Calculated properties

CoCd (P6/mmm), spins parallel by BLYP → magnetization M 0.66 Bohr magnetons per atom